Calculated properties

ordered SnTe1.5Se0.5 in Cm, #8; PBE+D3(BJ); heat of formation: -0.2 eV per atom
Ca3MnO4 in C2/m, #12, substitutional Sc impurity at the Ca site (site 1 of 2), +0.5% biaxial strain in the (010) plane (cubic {110}), 8.33% Sc substitution; PBE+U; theoretical largest spacing between adjacent energy levels near the Fermi level: 2.433 eV; theoretical energy of the lowest unoccupied state relative to the highest occupied state: 0.000 eV
ordered Ga0.2Al0.8P in I-4, #82, (100) facet, 13.1-Å-thick slab; r²SCAN; ionization energy: 5.8 eV
ordered PdTe0.5Se0.5 in P-6m2, #187; GGA-PBEsol; theoretical band gap: 0.0 eV
Y2Sc2InN5 in I4/mmm, (110) surface, 4.7 Å film; GGA-PBE; specific surface energy: 0.9 J/m^2
SnGeSe4 in P2/m; PBE+D3(BJ); lattice parameter a: 5.929 Å; cell length b: 3.720 Å; c: 6.466 Å; crystallographic density D_x: 5.906 g/cm³; average distance from each atom to its closest neighbor: 2.619 Å; lattice angle β of the conventional cell: 90.03 deg
ScGa3Al2N6 in Cm, C substituting for N (next to 2 Ga and 2 Sc), 8.33% C; GGA-PBEsol; net μ_spin per cell: 1 Bohr magnetons; maximum local spin moment: 0.414 Bohr magnetons
hexagonal close-packed Lu, (11-20) facet, 7.0-Å-thick slab; GGA-PBE; specific surface energy: 1.1 J/m^2